First-principles data

ZnTe (110) (F4̄3m)/GaSb (110) (F4̄3m) junction
functional: r2SCAN+rVV10 with HSE06 band edges
VBM of the film relative to the substrate: -0.773 eV
CBM of the film relative to the substrate: 0.647 eV
observed: the interface of GaSb with ZnTe: valence band offset = 0.34 eV (GaSb's edge is the higher, (110) face, crystalline ZnTe on GaSb(110), photoemission), conduction band offset = 1.25 eV (in size, crystalline ZnTe on GaSb(110), photoemission)

F-43m CdTe(110) on Pn-3m SiC2N4(110)
functional: r2SCAN+rVV10 with HSE06 band edges
VBM of the film relative to the substrate: 1.70 eV
CBM of the film relative to the substrate: -2.57 eV

CdCN₂ (011̄2) (R3̄m)/Si (100) (Fd3̄m) junction, lattice match 2
functional: r2SCAN+rVV10 with HSE06 band edges
VBM of the film relative to the substrate: -1.32 eV
CBM of the film relative to the substrate: 1.16 eV

SrZrO₃ (110) (Pm3̄m)/CuInSe₂ (110) (I4̄2d) junction
functional: r2SCAN+rVV10 with HSE06 band edges
VBM of the film relative to the substrate: -2.50 eV
CBM of the film relative to the substrate: 1.61 eV